First-principles data

formula & theory & remark & electron barrier [eV] & hole barrier [eV] \\
\hline
Fd-3m LaRu2(111)/P6_3/mmc MoS2(0001) & r²SCAN+rVV10 with HSE06 band edges & this method failed a lab check: a barrier's change between two metals on one substrate & 0.411 & 1.04 \\
Fm-3m GdSb(100)/P6_3mc BeO(10-10) & r²SCAN+rVV10 with HSE06 band edges & this method failed a lab check: a barrier's change between two metals on one substrate; 4f levels left out & 4.71 & 4.89 \\
Fm-3m Ir(100) on P4/nmm CaHCl(001), fit 2 & r²SCAN+rVV10 with HSE06 band edges & this method failed a lab check: a barrier's change between two metals on one substrate & 2.26 & 2.67 \\
Im-3m Na(110)/Pnma TaVO5(100) & r²SCAN+rVV10 with HSE06 band edges & this method failed a lab check: a barrier's change between two metals on one substrate & 0.0197 & 3.48 \\
Fm-3m Co2MnAl(111) on C2/c Y2SiO5(10-1) & r²SCAN+rVV10 with HSE06 band edges & this method failed a lab check: a barrier's change between two metals on one substrate & 2.14 & 4.42 \\
P-6m2 WC(10-10)/Fd-3m ZnGa2O4(110) & r²SCAN+rVV10 with HSE06 band edges & this method failed a lab check: a barrier's change between two metals on one substrate & 1.36 & 3.05 \\
Fm-3m NbN(100)/Cmce LaOS(111) & r²SCAN+rVV10 with HSE06 band edges & this method failed a lab check: a barrier's change between two metals on one substrate & 0.739 & 1.77 \\
NiSi2 on GaAs(110) & r²SCAN with HSE06 band edges & this method failed a lab check: a barrier's change between two contacts on one III–V crystal; this method failed a lab check: a barrier's change between two nitrides or other such compounds on Si or Ge & 0.569 & 0.656 \\
monolayer PdSe2 on Mo(100) & r²SCAN+rVV10 with HSE06 band edges & the sheet didn't stay whole; this method failed a lab check: a barrier's change between two contacts, against spectra & 1.35 & 0.896 \\
interface between Ti2AlC and InP(001) & r²SCAN with HSE06 band edges & this method failed a lab check: a barrier's change between two contacts on one III–V crystal; this method failed a lab check: a barrier's change between two nitrides or other such compounds on Si or Ge & 0.189 & 1.15 \\
Pnma TiSi(110)/P2_1/c La2SiO5(10-1) & r²SCAN+rVV10 with HSE06 band edges & this method failed a lab check: a barrier's change between two metals on one substrate & 2.21 & 4.03 \\
Ti5Si3 on Ge(001) & r²SCAN with HSE06 band edges & - & 0.549 & 0.104 \\